HSE06 run on diamond-cubic Ge [Fd-3m], substitutional N (N(Ge)), at the measured lattice, charge 0, spin 1/2, about C3v symmetry, nucleus: Ge with 4 Ge at 2.45 to 2.48 Å, 4.21 Å from the atom with the most spin, mean of 3 alike (remark: probably depends on the cell's size; sensitive to the k-mesh; rough, as it's sensitive to the k-mesh; the isotropic part lacks core polarization) finished: principal ⁷³Ge hyperfine value (smallest in size) = -2.70 MHz, principal ⁷³Ge hyperfine value (middle in size) = -2.83 MHz, principal ⁷³Ge hyperfine value (largest in size) = -4.29 MHz